- BiRhTe3 in Pnma: DFT (PBE) density 7.93 g/cm³, energy above competing phases 53 meV/atom, cohesive energy 3.39 eV/atom, states at Fermi level 0.03 per eV per atom
- lithium beryllium hydride (LiBe2H5) in P2_1, #4: DFT (PBE) density 0.75 g/cm³, cohesive energy 2.68 eV/atom
- Mg2GeSe4 in I-4: HSEsol formation energy -0.91 eV/atom
- lithium strontium fluoride (LiSr2F4) in R3m, #160: DFT (r2SCAN) density 3.51 g/cm³, energy above competing phases 35 meV/atom, cohesive energy 4.84 eV/atom, states at Fermi level 0.08 per eV per atom